{"formula": "regular O site near the interface between amorphous InGaZn4O7 and amorphous Al2O3 on top of it", "case": "0.1 Å into the amorphous Al2O3 from interface 1, total charge +1, reaction: O-H → H on another O, sought towards the channel's middle", "xc": "HSE06", "remark": "one path at one site in one model; not checked against measurements", "E_a,fwd [eV]": 0.30, "E_TS − E_FS [eV]": 0.38, "energy of the final state relative to the initial state [eV]": -0.08}
{"formula": "Si–O scission in SiO2 by F⁻(aq) with NH4⁺(aq) (cluster model: Si(OSiH3)F2-OSiH3)", "case": "extra explicit H2O: 3, etchant: 1 mol/L, preassociated, mechanism: associative", "xc": "LC-ωPBE-D3(BJ)/SMD//B3LYP-D4", "remark": "this method missed its lab check; the change with temperature is unreliable", "lg(k/s⁻¹) per bond from Eyring theory at 80 °C and c(preassociated etchant) = 1 mol/L": 4.5}
{"formula": "Si44N62H26 supercell representing amorphous SiN:H with 20 at% H", "case": "reaction Si-H + H2S → Si-SH + H2 of one molecule with one Si-H bond, one typical site, r(Si–H) = 1.47 Å, CN of attacked Si = 1 H + 3 N, CN of leaving H = 1 Si", "xc": "r2SCAN+rVV10", "remark": "this method missed its lab check on reaction energies; the glass is a bond-switching model", "ΔG_rxn (25 °C, gas-phase byproduct, each gas at 1 bar) [eV]": -0.06, "ΔG_rxn (400 °C, gas-phase byproduct, each gas at 1 bar) [eV]": 0.06, "ΔG_rxn (900 °C, gas-phase byproduct, each gas at 1 bar) [eV]": 0.18}
{"formula": "Sigma 57 (774)[1-10] symmetrical tilt GB in niobium with the bcc structure", "xc": "r2SCAN", "remark": "not checked against measurements", "ideal work of separation referenced to relaxed pristine surfaces [J/m^2]": 3.74, "work of separation of the perfect crystal along the grain boundary planes [J/m^2]": 4.98}